{"formula": "Si-I", "case": "Al-Cr pair (Al(Si)–Cr(i)), charge 0, spin 5/2, about C3v symmetry, nucleus: Si with 4 Si at 2.35 to 2.36 Å, 4.5 Å from the atom with the most spin, mean of 6 alike", "xc": "HSE06", "remark": "the isotropic part lacks core polarization", "²⁹Si A-tensor principal component of least magnitude [MHz]": -2.28, "²⁹Si hyperfine parameter A2 (principal values ordered by magnitude) [MHz]": -2.45, "silicon-29 hyperfine interaction along the principal axis of strongest coupling [MHz]": -2.95}